{"formula": "GeSiC2", "sg": "P3m1", "case": "substitutional N impurity at the C site (next to 3 Si), 1 out of 18", "xc": "LDA", "substitutional energy [eV]": -0.68}
{"formula": "BaSrTi2O6", "sg": "Cm", "xc": "LDA", "a [angstrom]": 5.529, "lattice constant b [angstrom]": 5.526, "cell length c [angstrom]": 7.807}
{"formula": "rock-salt MgS", "sg": "Fm-3m", "case": "(001) surface, 15.5 Å film", "xc": "PBEsol", "electron affinity (EA) [eV]": 2.72}
{"formula": "W3MoS8", "sg": "Imm2", "case": "neutral vacant W site (site 1 of 2), 24-atom supercell, elemental reference states", "xc": "vdW-DF-cx", "remark": "doubtful: it includes the strain energy of another functional's geometry", "formation energy E_f [eV]": 6.04}
{"formula": "Sn2GeSe6", "sg": "C2/m", "xc": "HSE06+D3(BJ)", "remark": "doubtful: the step to a band edge, which was taken from another method's bands, may not hold here", "computed direct band gap [eV]": 0.814}
{"formula": "CsNaAu2", "sg": "P4/mmm", "case": "(110) facet, 11.1 Å thick film", "xc": "PBE", "γ_surf [J m⁻²]": 0.14}
{"formula": "SiC3", "sg": "R3m", "case": "(11-20) facet, 4.2 Å thick film", "xc": "PBE+D3(BJ)", "electron affinity (EA) [eV]": 4.00}
{"formula": "TlGaPAs", "sg": "P3m1", "case": "(11-20) facet, 8.2 Å thick film", "xc": "PBE", "remark": "doubtful: it includes the strain energy of another functional's geometry", "γ_surf [J m⁻²]": 0.24}
{"formula": "LaIn2N3", "sg": "P-3m1", "case": "neutral interstitial N, 24-atom supercell, elemental reference states", "xc": "PBEsol", "formation energy E_f [eV]": 2.22}
{"formula": "GaAlO3", "case": "(100) film, about 12 Å thick (on the ordered crystal's own axes), with In for the outermost Al", "xc": "PBE", "ionization potential (IP) [eV]": 6.61}
{"formula": "TiS", "sg": "P-6m2", "case": "(11-20) facet, 4.9 Å thick film", "xc": "LDA", "γ_surf [J m⁻²]": 2.06}
{"formula": "In2Ga3AlAs3P3", "sg": "Cm", "xc": "MACE-MPA-0 (machine-learned potential)", "longitudinal wave speed cL in a polycrystal [km/s]": 5.008, "speed of sound (shear waves, polycrystal) [km/s]": 2.708, "Debye characteristic temperature from elastic data [K]": 311.7}